{"compound": "amorphous In-Zn-O with In:Zn = 1:5", "system": "O atom (bonded to 3 In and 1 Zn; 3.17 Å from the defect) at an O vacancy (charge 0; the missing O was bonded to 3 In and 2 Zn; nearest metals In at 1.5 Å, Zn at 2.2 Å, Zn at 2.3 Å, In at 2.6 Å and In at 2.6 Å)", "method": "r2SCAN", "remark": "not checked against measurements; a learned potential made the glass; with the core hole its sign may differ", "initial-state O 1s binding-energy shift (relative to its element's mean in the defect-free film) [eV]": 0.01, "initial-state O 1s binding-energy shift (relative to the same atom without the defect) [eV]": 0.01}
{"compound": "an O vacancy near the interface of monoclinic ZrO2(001) on amorphous SiO2", "system": "1.5 Å into the monoclinic ZrO2 from interface 1, at a site bonded to 3 Zr", "method": "TASK", "remark": "one site in one model; includes a wider rearrangement of the stack; the same calculation in HSE06 missed its lab check", "transition level above valence band of monoclinic ZrO2 (+2/+1) [eV]": 2.80}
{"compound": "the gas-phase dissociative ionization e⁻ + RhCp(NH3) → RhCp⁺ + NH3 + 2 e⁻", "method": "PBE0-D3(BJ)//ωB97X-D3(BJ)", "remark": "not checked against measurements", "thermochemical threshold energy at 0 K [eV]": 7.59}
{"compound": "amorphous HfO2 surface with an F coverage of 6.7 nm⁻²", "system": "reaction Hf(acac)3* + F* + Hacac(g) → Hf(acac)4* + HF(g) at a top Hf atom (originally bonded to 5 F and 1 O), 1.19 nm² cell", "method": "RPBE//r2SCAN+rVV10", "remark": "not checked against measurements; a state may be metastable; crowded by its periodic images; one patch of a glass that a learned potential made; the surface is metastable, as it has a lower form", "reaction energy of the ligand's uptake [eV]": 1.64}
{"compound": "V_O with 2 added H near the a-HfO2/a-In3GaZn2O8 interface", "system": "2.9 Å into the amorphous In3GaZn2O8 from interface 1", "method": "HISS", "remark": "one site in one model; the glass itself may hold the carrier; the passivant doesn't stay bonded at the defect; includes a wider rearrangement of the stack; the same calculation in HSE06 missed its lab check", "transition level above valence band of amorphous In3GaZn2O8 (+4/+2) [eV]": 2.41}
{"compound": "the aqueous cleavage of the Si-O bond of Si(NHSiH3)(OSiH3)(OH)-OSiH3 (a cluster model of silicon oxynitride) by water (helped by H3PO4)", "system": "3 further explicit waters, etchant at 1 mol/L, associative path", "method": "ωB97M-V/C-PCM//B3LYP-D4", "remark": "this method missed its lab check", "Gibbs energy of the third intermediate relative to the separated reactants (adduct, 25 °C) [kJ/mol]": 90.2, "Gibbs energy of the fourth transition state relative to the separated reactants (Si-O breaks, 25 °C) [kJ/mol]": 86.8, "Gibbs energy of the product complex relative to the separated reactants (25 °C) [kJ/mol]": 45.7}
{"compound": "the reaction CHCC(O)CHC* → CCHCO* + CHC* on Ir(211)", "method": "optB88-vdW//rev-vdW-DF2", "remark": "the same calculation in rev-vdW-DF2 missed its lab check", "activation barrier from the adsorbed reactant [eV]": 1.15}
{"compound": "SiCl4 adsorbed on bare W(110)", "system": "coverage 0.88 per nm², intact", "method": "vdW-DF2", "remark": "the same calculation in r2SCAN+rVV10 missed its lab check; at best metastable, as a reacted form is lower in r2SCAN+rVV10", "adsorption energy (negative if bound) [eV]": -0.38}
{"compound": "OSG network (SiCOH) of composition Si30C10O55H30 with a third as many CH3 groups as silicon atoms", "system": "reaction Si-O + HCl → Si-Cl + H-O of one molecule with one Si-O bond, lowest found in a search over such bonds", "method": "rev-vdW-DF2 on r2SCAN+rVV10 geometries", "remark": "the same calculation in r2SCAN+rVV10 missed its lab check on reaction energies; the glass is a bond-switching model", "reaction energy (from the free gas and the empty glass, negative if favourable) [eV]": -0.35}
{"compound": "Mo native oxide, modeled as a-MoO3 with 4.1 OH/nm²", "system": "reaction SiMe2(NMe2)2 → SiC6H18N2(H)* (in which the surface's O-H bond parts, with what it took from the surface in brackets; SiMe2(NMe2)2 = bis(dimethylamino)dimethylsilane), 1.46 nm² cell, gas at 10 Pa", "method": "transition-state theory on rev-vdW-DF2//r2SCAN+rVV10", "remark": "this method missed its lab check on sticking probabilities; an electron probably moves on adsorption; no saddle was found; one patch of a glass that a learned potential made; the adsorbed molecule is an ion; the product can fall back, so it assumes a further step that takes 1 s", "log10 of the net rate per site in s⁻¹, ignoring competing reactions (150 °C)": 2.7, "log10 of the net rate per site in s⁻¹, ignoring competing reactions (250 °C)": -0.6, "log10 of the net rate per site in s⁻¹, ignoring competing reactions (350 °C)": -2.9, "log10 of the net rate per site in s⁻¹, ignoring competing reactions (450 °C)": -4.5}
{"compound": "WN", "space_group": "Pm-3m", "system": "Li on W's site, rich limits set by the pure elements or spontaneous vacancies, ignoring other compounds", "method": "r2SCAN", "remark": "not checked against measurements", "solution energy (W-rich, Li from bulk Li) [eV]": 1.56, "solution energy (N-rich, Li from bulk Li) [eV]": 0.60}
{"compound": "amorphous SiO2 with 4.1 OH per nm²", "system": "reaction O-[C3H9Si]* + Mo(NtBu)2(NMe2)2 → O-Mo(NtBu)2(NMe2)* + [C3H9Si]NMe2 (Mo(NtBu)2(NMe2)2 = bis(tert-butylimido)bis(dimethylamido)molybdenum) at a full inhibitor layer of (dimethylamino)trimethylsilane (bound by SiMe3(NMe2) + H* → SiC3H9* + C2H7N; 2.8 per nm²), less one molecule per cell,, 1.45 nm² cell", "method": "HSE06-D3(BJ)//r2SCAN+rVV10", "remark": "not checked against measurements; one patch of a glass that a learned potential made; the slab has a lower form", "reaction energy (from the separated reactants to the adsorbed products) [eV]": 0.98, "reaction energy (from the separated reactants to the separated products) [eV]": 0.36}